When Sr at the Hf position next to Sr at the Hf position in HfO4Zr in Pc, monoclinic (polar orthorhombic phase, Hf and Zr in alternate (001) planes, charge -2, atom: Sr with 8 O at 2.23 to 2.73 Å, part of the defect) is calculated with r2SCAN, the Sr Bader charge q (ground state) is 1.57 e.
We ran r2SCAN on Sr at the Hf position next to an O-site vacancy in monoclinic HfO2 in P21/c, monoclinic (charge -2, on the O site with 3 Hf at 2.04 to 2.14 Å, atom: Sr with 6 O at 2.28 to 2.56 Å, part of the defect) (remark: the vacancy's electrons may be shared out unevenly) and found that its Sr Bader charge q (ground state) is 1.51 e.